Relaxed structures from a DFT study of Na on Ga's site at the perfect basal screw dislocation in GaN (P63mc)

They can include metastable forms and reference structures, such as a clean host or a free molecule. Learned potentials proposed many of the starting structures, and made any amorphous part.

The defect in the perfect supercell (Ga287N288Na, charge -2), relaxed in r2SCAN:
576
Lattice="16.5425 -15.5511 0 16.5425 15.5511 0 0 0 12.7345" pbc="T T T"
N 18.382 -13.353 0
Ga 14.712 -12.97 0
N 14.698 -11.004 0
N 20.252 -10.972 0
Ga 12.866 -10.374 0
Ga 18.38 -10.427 0
N 12.858 -8.416 0
N 18.38 -8.432 0
N 23.899 -8.416 0
Ga 9.184 -7.778 0
Ga 14.699 -7.779 0
Ga 20.214 -7.796 0
N 9.187 -5.826 0
N 14.699 -5.822 0
N 20.218 -5.831 0
N 25.736 -5.826 0
Ga 7.344 -5.182 0
Ga 12.862 -5.188 0
Ga 18.38 -5.198 0
Ga 23.898 -5.188 0
N 7.35 -3.233 0
N 12.865 -3.234 0
N 18.38 -3.24 0
N 23.893 -3.234 0
N 29.401 -3.235 0
Ga 3.697 -2.576 0
Ga 9.182 -2.592 0
Ga 14.703 -2.601 0
Ga 20.217 -2.603 0
Ga 25.734 -2.596 0
N 3.93 -0.723 0
N 9.203 -0.641 0
N 14.707 -0.647 0
N 20.216 -0.648 0
N 25.723 -0.643 0
N 31.232 -0.642 0
Na 1.845 -0.021 0
Ga 7.348 -0.011 0
Ga 12.868 -0.007 0
Ga 18.379 -0.01 0
Ga 23.89 -0.006 0
Ga 29.413 -0.004 0
N 12.87 1.947 0
N 18.379 1.942 0
N 23.888 1.947 0
N 7.359 1.95 0
N 29.4 1.953 0
Ga 3.664 2.593 0
Ga 9.189 2.585 0
Ga 14.705 2.585 0
Ga 20.216 2.583 0
Ga 25.729 2.587 0
N 9.197 4.542 0
N 14.707 4.536 0
N 20.217 4.533 0
N 25.727 4.54 0
Ga 7.354 5.177 0
Ga 12.868 5.177 0
Ga 18.38 5.176 0
Ga 23.891 5.178 0
N 12.867 7.127 0
N 18.379 7.123 0
N 23.891 7.127 0
Ga 9.193 7.771 0
Ga 14.706 7.767 0
Ga 20.214 7.774 0
N 14.7 9.708 0
N 20.217 9.717 0
Ga 12.872 10.367 0
Ga 18.38 10.39 0
N 18.381 12.327 0
Ga 14.711 12.959 0
N 15.611 -13.596 1.597
Ga 17.467 -12.957 1.579
N 11.939 -11.007 1.592
N 17.443 -10.972 1.619
Ga 15.618 -10.368 1.596
Ga 21.144 -10.367 1.593
N 10.103 -8.418 1.592
N 15.613 -8.407 1.592
N 21.144 -8.407 1.597
Ga 11.942 -7.78 1.592
Ga 17.462 -7.796 1.587
Ga 22.979 -7.78 1.592
N 6.435 -5.835 1.592
N 11.943 -5.826 1.592
N 17.46 -5.831 1.591
N 22.979 -5.824 1.592
Ga 10.104 -5.186 1.592
Ga 15.623 -5.195 1.592
Ga 21.138 -5.195 1.59
Ga 26.656 -5.186 1.592
N 4.605 -3.26 1.608
N 10.109 -3.234 1.592
N 15.623 -3.238 1.592
N 21.137 -3.238 1.591
N 26.648 -3.234 1.592
Ga 6.423 -2.583 1.594
Ga 11.944 -2.596 1.592
Ga 17.46 -2.603 1.591
Ga 22.975 -2.599 1.592
Ga 28.492 -2.592 1.592
N 6.487 -0.638 1.621
N 11.954 -0.643 1.592
N 17.461 -0.648 1.591
N 22.97 -0.645 1.592
N 28.475 -0.64 1.592
Ga 4.614 -0.014 1.578
Ga 10.111 -0.005 1.592
Ga 15.624 -0.009 1.591
Ga 21.135 -0.009 1.592
Ga 26.647 -0.004 1.591
Ga 32.168 -0.014 1.61
N 15.624 1.944 1.592
N 21.134 1.944 1.592
N 4.608 1.955 1.596
N 10.115 1.95 1.592
N 26.643 1.951 1.592
Ga 6.431 2.584 1.593
Ga 11.949 2.586 1.592
Ga 17.461 2.583 1.591
Ga 22.972 2.585 1.592
Ga 28.488 2.588 1.591
N 6.445 4.545 1.595
N 11.952 4.539 1.592
N 17.462 4.533 1.592
N 22.972 4.537 1.592
Ga 10.112 5.179 1.591
Ga 15.625 5.177 1.592
Ga 21.135 5.177 1.591
Ga 26.648 5.18 1.591
N 10.113 7.133 1.592
N 15.624 7.125 1.593
N 21.135 7.125 1.591
Ga 11.951 7.773 1.592
Ga 17.463 7.774 1.59
Ga 22.972 7.771 1.591
N 11.949 9.723 1.592
N 17.462 9.717 1.591
Ga 15.622 10.361 1.59
Ga 21.135 10.361 1.595
N 15.603 12.291 1.591
Ga 17.451 12.976 1.608
N 0.793 -0.722 1.796
N 18.38 -13.595 3.19
Ga 14.703 -12.968 3.18
N 14.692 -11.006 3.188
N 20.22 -11.003 3.184
Ga 12.861 -10.373 3.185
Ga 18.378 -10.368 3.187
N 12.859 -8.416 3.184
N 18.383 -8.406 3.189
N 23.901 -8.415 3.185
Ga 9.185 -7.778 3.184
Ga 14.7 -7.781 3.184
Ga 20.22 -7.78 3.185
N 9.188 -5.827 3.184
N 14.7 -5.824 3.185
N 20.219 -5.822 3.185
N 25.735 -5.825 3.184
Ga 7.347 -5.183 3.183
Ga 12.862 -5.189 3.184
Ga 18.378 -5.196 3.182
Ga 23.897 -5.189 3.184
N 7.357 -3.236 3.186
N 12.866 -3.235 3.183
N 18.379 -3.238 3.183
N 23.893 -3.235 3.184
N 29.402 -3.235 3.186
Ga 3.672 -2.591 3.178
Ga 9.188 -2.593 3.185
Ga 14.703 -2.6 3.183
Ga 20.217 -2.603 3.183
Ga 25.733 -2.595 3.184
N 3.683 -0.641 3.187
N 9.214 -0.642 3.193
N 14.707 -0.646 3.184
N 20.216 -0.648 3.183
N 25.723 -0.642 3.184
N 31.193 -0.637 3.207
Ga 1.818 -0.014 3.18
Ga 7.372 0.001 3.195
Ga 12.869 -0.006 3.184
Ga 18.379 -0.01 3.183
Ga 23.89 -0.006 3.183
Ga 29.388 0 3.192
N 12.87 1.947 3.184
N 18.379 1.943 3.183
N 23.888 1.947 3.184
N 7.365 1.957 3.189
N 29.394 1.956 3.186
Ga 3.671 2.58 3.174
Ga 9.194 2.59 3.185
Ga 14.706 2.585 3.183
Ga 20.216 2.584 3.183
Ga 25.729 2.588 3.183
N 9.199 4.545 3.185
N 14.707 4.536 3.184
N 20.216 4.535 3.184
N 25.726 4.541 3.184
Ga 7.357 5.178 3.184
Ga 12.869 5.179 3.183
Ga 18.379 5.177 3.183
Ga 23.89 5.179 3.184
N 12.868 7.13 3.184
N 18.378 7.124 3.184
N 23.89 7.13 3.185
Ga 9.194 7.772 3.184
Ga 14.707 7.772 3.185
Ga 20.217 7.767 3.185
N 14.704 9.717 3.187
N 20.22 9.708 3.187
Ga 12.871 10.368 3.184
Ga 18.382 10.362 3.185
N 18.39 12.291 3.196
Ga 14.708 12.969 3.176
N 15.619 -13.6 4.776
Ga 17.464 -12.967 4.77
N 11.937 -11.006 4.777
N 17.458 -11.004 4.78
Ga 15.621 -10.376 4.775
Ga 21.137 -10.375 4.773
N 10.103 -8.417 4.776
N 15.62 -8.416 4.776
N 21.142 -8.415 4.777
Ga 11.943 -7.78 4.776
Ga 17.46 -7.782 4.776
Ga 22.978 -7.782 4.775
N 6.431 -5.828 4.776
N 11.944 -5.826 4.776
N 17.459 -5.824 4.777
N 22.977 -5.826 4.775
Ga 10.105 -5.186 4.776
Ga 15.621 -5.191 4.776
Ga 21.138 -5.191 4.776
Ga 26.655 -5.186 4.776
N 4.599 -3.235 4.778
N 10.112 -3.235 4.777
N 15.623 -3.236 4.775
N 21.136 -3.235 4.776
N 26.648 -3.234 4.776
Ga 6.43 -2.591 4.774
Ga 11.947 -2.597 4.776
Ga 17.461 -2.602 4.775
Ga 22.975 -2.598 4.775
Ga 28.491 -2.591 4.775
N 0.921 -0.636 4.811
N 6.444 -0.639 4.779
N 11.958 -0.644 4.778
N 17.462 -0.647 4.775
N 22.969 -0.645 4.774
N 28.465 -0.64 4.784
Ga 4.594 -0.003 4.768
Ga 10.119 -0.002 4.78
Ga 15.625 -0.008 4.775
Ga 21.134 -0.008 4.774
Ga 26.64 -0.003 4.779
Ga 32.169 -0.012 4.769
N 15.625 1.945 4.775
N 21.133 1.944 4.775
N 4.6 1.955 4.776
N 10.118 1.952 4.777
N 26.641 1.951 4.777
Ga 6.432 2.588 4.774
Ga 11.951 2.588 4.776
Ga 17.462 2.584 4.775
Ga 22.971 2.586 4.775
Ga 28.485 2.589 4.777
N 6.438 4.546 4.776
N 11.953 4.541 4.776
N 17.462 4.534 4.776
N 22.971 4.537 4.775
Ga 10.114 5.181 4.776
Ga 15.625 5.178 4.776
Ga 21.134 5.177 4.776
Ga 26.646 5.18 4.776
N 10.114 7.135 4.776
N 15.624 7.126 4.777
N 21.136 7.125 4.777
Ga 11.952 7.774 4.776
Ga 17.462 7.772 4.776
Ga 22.971 7.774 4.775
N 11.949 9.725 4.776
N 17.46 9.715 4.778
Ga 15.627 10.372 4.773
Ga 21.133 10.369 4.774
N 15.624 12.319 4.773
Ga 17.469 12.971 4.769
N 18.384 -13.589 6.367
Ga 14.706 -12.97 6.367
N 14.698 -11.009 6.367
N 20.221 -11.004 6.367
Ga 12.864 -10.373 6.367
Ga 18.379 -10.376 6.367
N 12.861 -8.417 6.367
N 18.381 -8.415 6.367
N 23.9 -8.416 6.367
Ga 9.184 -7.778 6.367
Ga 14.702 -7.783 6.367
Ga 20.219 -7.784 6.367
N 9.187 -5.826 6.367
N 14.701 -5.826 6.367
N 20.218 -5.826 6.367
N 25.734 -5.825 6.367
Ga 7.347 -5.183 6.367
Ga 12.863 -5.19 6.367
Ga 18.38 -5.192 6.367
Ga 23.896 -5.189 6.367
N 7.356 -3.233 6.367
N 12.868 -3.236 6.367
N 18.38 -3.236 6.367
N 23.891 -3.235 6.367
N 29.408 -3.232 6.367
Ga 3.674 -2.589 6.367
Ga 9.188 -2.594 6.367
Ga 14.704 -2.599 6.367
Ga 20.218 -2.6 6.367
Ga 25.731 -2.596 6.367
N 3.687 -0.637 6.367
N 9.199 -0.64 6.367
N 14.711 -0.645 6.367
N 20.216 -0.646 6.367
N 25.715 -0.643 6.367
N 31.236 -0.638 6.367
Ga 1.842 0.004 6.367
Ga 7.353 -0.001 6.367
Ga 12.874 -0.005 6.367
Ga 18.379 -0.009 6.367
Ga 23.885 -0.005 6.367
Ga 29.406 -0.005 6.367
N 12.873 1.948 6.367
N 18.379 1.943 6.367
N 23.886 1.948 6.367
N 7.359 1.954 6.367
N 29.4 1.952 6.367
Ga 3.677 2.587 6.367
Ga 9.192 2.589 6.367
Ga 14.707 2.586 6.367
Ga 20.216 2.584 6.367
Ga 25.726 2.589 6.367
N 9.196 4.544 6.367
N 14.708 4.537 6.367
N 20.216 4.534 6.367
N 25.724 4.542 6.367
Ga 7.354 5.179 6.367
Ga 12.871 5.181 6.367
Ga 18.38 5.177 6.367
Ga 23.889 5.18 6.367
N 12.87 7.133 6.367
N 18.38 7.125 6.367
N 23.89 7.131 6.367
Ga 9.194 7.772 6.367
Ga 14.709 7.777 6.367
Ga 20.216 7.774 6.367
N 14.706 9.725 6.367
N 20.218 9.72 6.367
Ga 12.871 10.369 6.367
Ga 18.379 10.371 6.367
N 18.381 12.314 6.367
Ga 14.711 12.964 6.367
N 0.921 -0.636 7.923
N 15.619 -13.6 7.959
Ga 17.464 -12.967 7.964
N 11.937 -11.006 7.957
N 17.458 -11.004 7.955
Ga 15.621 -10.376 7.96
Ga 21.137 -10.375 7.962
N 10.103 -8.417 7.958
N 15.62 -8.416 7.959
N 21.142 -8.415 7.958
Ga 11.943 -7.78 7.959
Ga 17.46 -7.782 7.958
Ga 22.978 -7.782 7.959
N 6.431 -5.828 7.959
N 11.944 -5.826 7.959
N 17.459 -5.824 7.958
N 22.977 -5.826 7.959
Ga 10.105 -5.186 7.959
Ga 15.621 -5.191 7.959
Ga 21.138 -5.191 7.959
Ga 26.655 -5.186 7.959
N 4.599 -3.235 7.956
N 10.112 -3.235 7.958
N 15.623 -3.236 7.959
N 21.136 -3.235 7.959
N 26.648 -3.234 7.958
Ga 6.43 -2.591 7.96
Ga 11.947 -2.597 7.958
Ga 17.461 -2.602 7.96
Ga 22.975 -2.598 7.959
Ga 28.491 -2.591 7.959
N 6.444 -0.639 7.955
N 11.958 -0.644 7.956
N 17.462 -0.647 7.959
N 22.969 -0.645 7.96
N 28.465 -0.64 7.951
Ga 4.594 -0.003 7.966
Ga 10.119 -0.002 7.955
Ga 15.625 -0.008 7.96
Ga 21.134 -0.008 7.96
Ga 26.64 -0.003 7.955
Ga 32.169 -0.012 7.965
N 15.625 1.945 7.959
N 21.133 1.944 7.959
N 4.6 1.955 7.959
N 10.118 1.952 7.957
N 26.641 1.951 7.957
Ga 6.432 2.588 7.96
Ga 11.951 2.588 7.958
Ga 17.462 2.584 7.959
Ga 22.971 2.586 7.959
Ga 28.485 2.589 7.958
N 6.438 4.546 7.958
N 11.953 4.541 7.958
N 17.462 4.534 7.959
N 22.971 4.537 7.959
Ga 10.114 5.181 7.958
Ga 15.625 5.178 7.959
Ga 21.134 5.177 7.959
Ga 26.646 5.18 7.958
N 10.114 7.135 7.958
N 15.624 7.126 7.958
N 21.136 7.125 7.957
Ga 11.952 7.774 7.959
Ga 17.462 7.772 7.958
Ga 22.971 7.774 7.959
N 11.949 9.725 7.958
N 17.46 9.715 7.956
Ga 15.627 10.372 7.961
Ga 21.133 10.369 7.96
N 15.624 12.319 7.961
Ga 17.469 12.971 7.965
N 18.38 -13.595 9.545
N 14.692 -11.006 9.546
Ga 12.861 -10.373 9.549
Ga 18.378 -10.368 9.547
N 18.383 -8.406 9.545
N 23.901 -8.415 9.55
Ga 20.22 -7.78 9.549
N 14.7 -5.824 9.549
N 20.219 -5.822 9.55
N 7.357 -3.236 9.548
N 29.402 -3.235 9.549
Ga 9.188 -2.593 9.55
N 3.683 -0.641 9.547
N 9.214 -0.642 9.541
N 31.193 -0.637 9.527
Ga 7.372 0.001 9.54
Ga 29.388 0 9.542
N 7.365 1.957 9.545
N 29.394 1.956 9.548
Ga 9.194 2.59 9.549
N 9.199 4.545 9.549
N 23.89 7.13 9.55
Ga 14.707 7.772 9.55
Ga 20.217 7.767 9.55
N 14.704 9.717 9.547
N 20.22 9.708 9.547
Ga 18.382 10.362 9.549
N 18.39 12.291 9.538
Ga 14.703 -12.968 9.554
N 20.22 -11.003 9.55
N 12.859 -8.416 9.55
Ga 9.185 -7.778 9.551
Ga 14.7 -7.781 9.55
N 9.188 -5.827 9.55
N 25.735 -5.825 9.551
Ga 7.347 -5.183 9.552
Ga 12.862 -5.189 9.551
Ga 18.378 -5.196 9.553
Ga 23.897 -5.189 9.551
N 12.866 -3.235 9.551
N 18.379 -3.238 9.551
N 23.893 -3.235 9.55
Ga 3.672 -2.591 9.557
Ga 14.703 -2.6 9.552
Ga 20.217 -2.602 9.552
Ga 25.733 -2.595 9.551
N 14.707 -0.646 9.551
N 20.216 -0.648 9.552
N 25.723 -0.642 9.551
Ga 1.818 -0.014 9.554
Ga 12.869 -0.006 9.551
Ga 18.379 -0.01 9.552
Ga 23.89 -0.006 9.551
N 12.87 1.947 9.55
N 18.379 1.943 9.551
N 23.888 1.947 9.551
Ga 3.671 2.58 9.56
Ga 14.706 2.585 9.551
Ga 20.216 2.584 9.551
Ga 25.729 2.588 9.551
N 14.707 4.536 9.55
N 20.216 4.535 9.551
N 25.726 4.541 9.551
Ga 7.357 5.178 9.55
Ga 12.869 5.179 9.551
Ga 18.379 5.177 9.551
Ga 23.89 5.179 9.551
N 12.868 7.13 9.551
N 18.378 7.124 9.551
Ga 9.194 7.772 9.551
Ga 12.871 10.368 9.551
Ga 14.708 12.969 9.558
N 0.793 -0.722 10.938
N 15.611 -13.596 11.138
N 11.939 -11.007 11.143
N 17.443 -10.972 11.116
Ga 15.618 -10.368 11.139
Ga 21.144 -10.367 11.142
N 10.103 -8.418 11.143
N 15.613 -8.407 11.142
N 21.144 -8.407 11.137
Ga 11.942 -7.78 11.143
Ga 17.462 -7.796 11.148
Ga 22.979 -7.78 11.142
N 6.435 -5.835 11.143
N 11.943 -5.826 11.142
N 17.46 -5.831 11.143
N 22.979 -5.824 11.143
Ga 10.104 -5.186 11.143
Ga 15.623 -5.195 11.143
Ga 21.138 -5.195 11.144
Ga 26.656 -5.186 11.143
N 4.605 -3.26 11.126
N 10.109 -3.234 11.143
N 15.623 -3.238 11.143
N 21.137 -3.238 11.143
N 26.648 -3.234 11.142
Ga 6.423 -2.583 11.141
Ga 11.944 -2.596 11.143
Ga 17.46 -2.603 11.143
Ga 22.975 -2.599 11.143
Ga 28.492 -2.592 11.142
N 6.487 -0.638 11.113
N 11.954 -0.643 11.142
N 17.461 -0.648 11.143
N 22.97 -0.645 11.143
N 28.475 -0.64 11.143
Ga 10.111 -0.005 11.142
Ga 15.624 -0.009 11.143
Ga 21.135 -0.009 11.143
Ga 26.647 -0.004 11.144
Ga 32.168 -0.014 11.124
N 15.624 1.944 11.143
N 21.134 1.944 11.143
N 4.608 1.955 11.139
N 10.115 1.95 11.142
N 26.643 1.951 11.143
Ga 6.431 2.584 11.141
Ga 11.949 2.586 11.143
Ga 17.461 2.583 11.143
Ga 22.972 2.585 11.143
Ga 28.488 2.588 11.144
N 6.445 4.545 11.139
N 11.952 4.539 11.142
N 17.462 4.533 11.143
N 22.972 4.537 11.143
Ga 10.112 5.179 11.143
Ga 15.625 5.177 11.142
Ga 21.135 5.177 11.143
Ga 26.648 5.18 11.143
N 10.113 7.133 11.143
N 15.625 7.125 11.142
N 21.135 7.125 11.143
Ga 11.951 7.773 11.143
Ga 17.463 7.774 11.145
Ga 22.972 7.771 11.143
N 11.949 9.723 11.142
N 17.462 9.717 11.144
Ga 15.622 10.361 11.144
Ga 21.135 10.361 11.139
N 15.603 12.291 11.144
Ga 17.451 12.976 11.126
Ga 17.467 -12.957 11.155
Ga 4.614 -0.014 11.156
